Calculated properties

DFT-PBEsol run on tetragonal LuPt₂Si₂ [No. 129], neutral missing platinum atom (5-fold site), 30-atom cell, from the pure elements finished: defect formation energy = 2.86 eV
DFT-PBEsol run on Ca2GaBi4 [I4/mmm], neutral Ca vacancy, 28-atom cell, from the pure elements finished: defect formation energy = 2.34 eV
DFT-r2SCAN run on tetragonal ZrRuAu₂ [No. 123], neutral gold-on-ruthenium antisite defect, 32-atom cell, from the pure elements finished: defect formation energy = 1.21 eV
DFT-r2SCAN run on orthorhombic Pd₁₄ZnAs [No. 38], neutral zinc-on-palladium antisite defect (site 1 of 7), 32-atom cell, from the pure elements finished: defect formation energy = -1.43 eV